1. alpha-krypton(II) fluoride (space group I4/mmm): HSE06+D3 calculated smallest valence-to-conduction band gap at the same k-point 5.554 eV